First-principles data

When Al on La's site next to Ge on La's site in hexagonal La2O3 (space group P-3m1) (charge 0, spin 1/2, about C1 symmetry, nucleus: La with 7 O at 2.34 to 2.76 Å, 3.8 Å from the atom with the most spin, mean of 2 alike) is calculated with DD-PBE0 on HSE06 geometries (remark: this charge is never the stable one; the isotropic part lacks core polarization), the isotropic ¹³⁹La hyperfine coupling a is 28.3 MHz and the axial ¹³⁹La hyperfine coupling b (A∥ = a + 2b) is 2.11 MHz.